Calculated properties

Task: estimate the r2SCAN result for a Zn atom (neighbours O at 1.90, 2.00 and 2.04 Å; H at 1.66 Å; nearest metal Ga at 2.80 Å; 1.66 Å from the defect) at an O vacancy holding one H (charge -1; as H on metal; the missing O was bonded to 1 In and 3 Zn; nearest metals In at 1.6 Å, In at 1.8 Å, Zn at 2.0 Å, Zn at 3.6 Å and In at 3.9 Å) in a-InGaZnO$_{4}$ obtained at a quenching rate of 270 K ps⁻¹ (remark: such values missed their lab check; a learned potential made the glass; metals trap two of the electrons, and in HSE06 such forms are almost never as stable as charge +1; includes a lasting rearrangement of the glass).
Answer: quadrupole coupling C_Q of ⁶⁷Zn -21.2 MHz and field-gradient asymmetry η 0.40